compound; system; functional; remark; initial-state O 1s binding energy relative to the average for oxygen in the defect-free film [eV]; initial-state O 1s core-level binding energy shift relative to the same atom in the defect-free structure [eV]
amorphous InGaZnO_x (In/Ga/Zn molar ratio 2/3/1); "O atom (of a hydroxyl; neighbours Zn at 1.96 Å (which has 4 O), Zn at 2.13 Å (5 O); H at 0.970 Å; 0.97 Å from the defect) at interstitial H (charge -1; as a hydroxyl; nearest metals Zn at 2.3 Å, Zn at 2.4 Å, Ga at 2.5 Å, Ga at 2.6 Å and Zn at 2.7 Å)"; r2SCAN; "not checked against measurements; a learned potential made the glass; metals trap two of the electrons, and in HSE06 such forms are almost never as stable as charge +1; without the cell's charged background, about 0.2 eV higher per unit of positive charge; with the core hole its sign may differ"; -0.15; 0.27
amorphous InGaZnO_x (In/Ga/Zn molar ratio 2/1/3); "O atom (bonded to 2 In and 1 Zn; 3.99 Å from the defect) at an O vacancy (charge 0; the missing O was bonded to 3 In; nearest metals In at 1.9 Å, In at 2.0 Å, In at 2.6 Å, Ga at 2.7 Å and Ga at 3.2 Å)"; r2SCAN; "not checked against measurements; a learned potential made the glass; with the core hole its sign may differ"; 0.11; -0.14
In-Zn-O in the amorphous phase (In:Zn at. ratio 1:3); "O atom (bonded to 3 Zn; to 4 Zn without the defect; 3.19 Å from the defect) at an O vacancy holding two H (charge 0; as two H on metals; the missing O was bonded to 4 Zn; nearest metals Zn at 1.7 Å, Zn at 2.0 Å, Zn at 2.5 Å, Zn at 3.1 Å and Zn at 3.4 Å)"; r2SCAN; "not checked against measurements; a learned potential made the glass; includes a lasting rearrangement of the glass; with the core hole its sign may differ"; -0.36; -0.20
In-Ga-O in the amorphous phase (In:Ga at. ratio 1:2); "O atom (bonded to 2 In and 1 Ga; 3.46 Å from the defect) at interstitial H (charge +1; as a hydroxyl; nearest metals Ga at 2.3 Å, Ga at 2.7 Å, In at 2.7 Å, Ga at 2.8 Å and Ga at 2.9 Å)"; r2SCAN; "not checked against measurements; a learned potential made the glass; includes a lasting rearrangement of the glass; without the cell's charged background, about 0.2 eV higher per unit of positive charge; with the core hole its sign may differ"; 0.19; -0.09
In-Ga-O in the amorphous phase (In:Ga at. ratio 1:5); "O atom (bonded to 3 Ga; 2.66 Å from the defect) at interstitial H (charge -1; as H on metal; nearest metals Ga at 1.6 Å, Ga at 2.3 Å, Ga at 2.4 Å, Ga at 2.9 Å and In at 3.2 Å)"; r2SCAN; "not checked against measurements; a learned potential made the glass; usually not the lowest form at this charge; without the cell's charged background, about 0.2 eV higher per unit of positive charge; with the core hole its sign may differ"; 0.37; 0.39
amorphous InGaZnO_x (In/Ga/Zn molar ratio 4/1/1); "O atom (bonded to 3 In; 3.00 Å from the defect) at an O vacancy (charge +2; the missing O was bonded to 2 In and 1 Zn; nearest metals In at 2.3 Å, Zn at 2.4 Å, In at 2.6 Å, Zn at 2.9 Å and In at 3.1 Å)"; r2SCAN; "not checked against measurements; a learned potential made the glass; without the cell's charged background, about 0.2 eV higher per unit of positive charge; with the core hole its sign may differ"; 0.06; 0.33
amorphous In-Ga oxide (In:Ga = 2:1); "O atom (bonded to 2 In and 2 Ga; 3.39 Å from the defect) at an O vacancy holding one H (charge +1; as H on metal; the missing O was bonded to 2 In and 1 Ga; nearest metals Ga at 1.9 Å, In at 2.3 Å, In at 2.6 Å, In at 3.2 Å and In at 3.4 Å)"; r2SCAN; "not checked against measurements; a learned potential made the glass; without the cell's charged background, about 0.2 eV higher per unit of positive charge; with the core hole its sign may differ"; 0.68; 0.22
amorphous Ga-Zn oxide (Ga:Zn = 5:1); "O atom (bonded to 3 Ga; 2.99 Å from the defect) (the higher in shift of 2 such) at interstitial H (charge -1; as H on metal; nearest metals Ga at 1.6 Å, Zn at 1.9 Å, Ga at 3.0 Å, Ga at 3.2 Å and Ga at 3.2 Å)"; r2SCAN; "not checked against measurements; a learned potential made the glass; usually not the lowest form at this charge; without the cell's charged background, about 0.2 eV higher per unit of positive charge; with the core hole its sign may differ"; 0.27; 0.06
amorphous InGaZnO_x (In/Ga/Zn molar ratio 5/1/6); "O atom (bonded to 2 In, 1 Ga and 1 Zn; 3.04 Å from the defect) at an O vacancy holding two H (charge 0; as one H on metal and a hydroxyl; the missing O was bonded to 2 In and 1 Ga; nearest metals Ga at 1.9 Å, In at 2.3 Å, In at 2.5 Å, Zn at 3.2 Å and Zn at 3.8 Å)"; r2SCAN; "not checked against measurements; a learned potential made the glass; it may ionize in a larger cell; with the core hole its sign may differ"; 0.26; 0.06
amorphous In-Ga-Zn oxide (In:Ga:Zn = 1:2:1); "O atom (bonded to 2 In and 2 Ga; 2.92 Å from the defect) at an O vacancy with one H 2.4 Å away (charge -1; as H on metal; the missing O was bonded to 3 Ga; the metals nearest to the vacant site are Ga at 1.4 Å, Zn at 2.0 Å, Ga at 2.3 Å, Zn at 3.0 Å and Ga at 3.2 Å)"; r2SCAN; "not checked against measurements; a learned potential made the glass; metals trap two of the electrons, and in HSE06 such forms are almost never as stable as charge +1; without the cell's charged background, about 0.2 eV higher per unit of positive charge; with the core hole its sign may differ"; 0.33; -0.27
amorphous InGaZnO_x (In/Ga/Zn molar ratio 10/1/1); "O atom (bonded to 4 In; 3.97 Å from the defect) at interstitial H (charge -1; as H on metal; nearest metals In at 1.8 Å, In at 2.6 Å, In at 2.9 Å, In at 3.0 Å and In at 3.1 Å)"; r2SCAN; "not checked against measurements; a learned potential made the glass; the structure isn't a minimum in HSE06; usually not the lowest form at this charge; without the cell's charged background, about 0.2 eV higher per unit of positive charge; with the core hole its sign may differ"; -0.44; -0.04
amorphous InGaZnO_x (In/Ga/Zn molar ratio 2/1/1); "O atom (bonded to 4 In; 3.95 Å from the defect) at interstitial H (charge +1; as a hydroxyl; nearest metals Ga at 2.3 Å, In at 2.6 Å, In at 2.8 Å, Ga at 3.1 Å and In at 3.2 Å)"; r2SCAN; "not checked against measurements; a learned potential made the glass; includes a lasting rearrangement of the glass; without the cell's charged background, about 0.2 eV higher per unit of positive charge; with the core hole its sign may differ"; -0.27; 0.14
In-Ga-O in the amorphous phase (In:Ga at. ratio 1:1); "O atom (bonded to 3 In; 2.80 Å from the defect) at an O vacancy (charge +2; the missing O was bonded to 1 In and 2 Ga; nearest metals In at 2.4 Å, Ga at 2.9 Å, In at 3.3 Å, Ga at 3.4 Å and Ga at 3.5 Å)"; r2SCAN; "not checked against measurements; a learned potential made the glass; includes a lasting rearrangement of the glass; without the cell's charged background, about 0.2 eV higher per unit of positive charge; with the core hole its sign may differ"; -0.15; 0.24
In2O3 in the amorphous state; "O atom (bonded to 4 In; 3.90 Å from the defect) at an O vacancy with one H 3.3 Å away (charge -1; as H on metal; the missing O was bonded to 3 In; the metals nearest to the vacant site are In at 1.4 Å, In at 1.9 Å, In at 2.3 Å, In at 3.1 Å and In at 3.8 Å)"; r2SCAN; "not checked against measurements; a learned potential made the glass; metals trap two of the electrons, and in HSE06 such forms are almost never as stable as charge +1; without the cell's charged background, about 0.2 eV higher per unit of positive charge; with the core hole its sign may differ"; 0.30; 0.06
amorphous In-Zn oxide (In:Zn = 1:2); "O atom (bonded to 2 In and 2 Zn; 3.24 Å from the defect) at an O vacancy (charge +2; the missing O was bonded to 3 Zn; nearest metals Zn at 2.1 Å, Zn at 2.2 Å, Zn at 2.8 Å, Zn at 2.8 Å and Zn at 3.2 Å)"; r2SCAN; "not checked against measurements; a learned potential made the glass; without the cell's charged background, about 0.2 eV higher per unit of positive charge; with the core hole its sign may differ"; 0.68; 0.39
In-Zn-O in the amorphous phase (In:Zn at. ratio 2:1); "O atom (bonded to 3 In and 1 Zn; 2.84 Å from the defect) at interstitial H (charge +1; as a hydroxyl; nearest metals In at 2.6 Å, In at 2.7 Å, In at 2.7 Å, Zn at 2.8 Å and In at 2.9 Å)"; r2SCAN; "not checked against measurements; a learned potential made the glass; includes a lasting rearrangement of the glass; without the cell's charged background, about 0.2 eV higher per unit of positive charge; with the core hole its sign may differ"; -0.27; -0.02